DFT results

Y1 Zn2 Zr1 (Amm2); hybrid DFT (HSE06); E_form -0.21 eV atom⁻¹
K3 Na1 O8 W2 (P-3m1); DFT-PBEsol; E_form -2.20 eV atom⁻¹
Hg1 P1 Sb1 (P3m1); RPA@r²SCAN (remark: doubtful: it includes the strain energy of another functional's geometry); E_form 0.13 eV atom⁻¹
Ir1 Rb1 Se2 (R-3m); r²SCAN+rVV10; E_form -0.75 eV atom⁻¹
Li1 Mg5 (P-62m); DFT-PBEsol; E_form -0.03 eV atom⁻¹
Cd2 S3 Se1 Zn2 (P3m1); MS1 (remark: doubtful: it includes the strain energy of another functional's geometry); E_form -0.65 eV atom⁻¹
Cd3 Se1 Te5 Zn3 (Cm); r²SCAN+rVV10; E_form -0.43 eV atom⁻¹
Rh3 Ru1 (Pmmm); DFT (LDA); E_form 0.02 eV atom⁻¹
Ga6 S1 Sb3 Se2 (C2/m); DFT (r2SCAN); E_form -0.14 eV atom⁻¹
LaNbO4 (P2/c); SevenNet-0+D3(BJ) (machine-learned potential); E_form -3.17 eV atom⁻¹
As2 Ga1 In1 Mg4 N8 (Pm); DFT-PBEsol; E_form -0.49 eV atom⁻¹
In2 S1 Se5 Y2 (Cm); HSE06+D3(BJ); E_form -1.40 eV atom⁻¹
Ge1 Mo2 Si1 (Amm2); DFT-PBEsol; E_form -0.20 eV atom⁻¹
Al1 In1 Sc3 Zn1 (I4/mmm); PET-MAD-S 1.6 (machine-learned potential); E_form -0.48 eV atom⁻¹
Ni1 Pd5 (P-62m); hybrid DFT (HSE06); E_form -0.10 eV atom⁻¹
Ba1 Bi2 In1 Li1 (I-4m2); DFT (LDA); E_form -0.65 eV atom⁻¹